Computed values

chalcopyrite CuBSe2 (space group #122)
functional: DFT-HSE06
lattice parameter a: 5.322 angstrom
lattice constant c: 9.578 angstrom
density: 5.688 g/cm^3
average nearest-neighbor distance ⟨dNN⟩: 2.160 angstrom
d_min(B–first shell): 2.078 angstrom
distance from boron to the furthest atom in its first coordination sphere: 2.078 angstrom

SnCu2SbBi2 (space group #8)
functional: PET-MAD-S 1.6 (machine-learned potential)
lowest zone-center optical phonon frequency (negative if imaginary): 38.02 cm-1